First-principles data

B4 magnesium sulfide / PET-OMAD-S (machine-learned potential) / elastic stiffness c44 16.53 GPa
InGaCuO4 (space group R3m) / PBE+D3(BJ) / density of states N(E) averaged over approximately EF ± 0.2 eV 0.049 states/eV per atom / electron spin polarization in an energy window around EF -75.14 % / maximum site-projected spin moment 0.716 μ_B
Ag2NaSbS4 (space group I-42m, #121) / GGA-PBE / conduction-band effective mass 0.17 m_e
NiPdSi (space group P-62m, #189), biaxial ε∥ = -1%, (11-20) plane / PET-OMat-S (machine-learned potential) / volume per atom 13 Å3/atom
SnSi4C5 (space group P3m1, #156), uniaxial [11-20] strain of +3% / GGA-PBEsol (remark: without LO-TO splitting) / top zone-centre optical mode 905 cm-1
Sn2GeSiO8 (space group Cmmm), +3% biaxial strain in the (001) plane / MACE-MPA-0 (machine-learned potential) / E_strain 18.01 meV atom⁻¹ / direction-averaged in-plane stress σip (positive for tension) 8.445 GPa
PtCu4Co3 (space group P3m1, #156), biaxial ε∥ = +0.8%, (0001) plane / MACE-MPA-0 (machine-learned potential) / volume per atom 12 Å3/atom
AlGa5As6 (space group C222, #21) / PET-OMat-S (machine-learned potential) / G_VRH 38.80 GPa / Young's modulus (Voigt–Reuss–Hill average) 95.90 GPa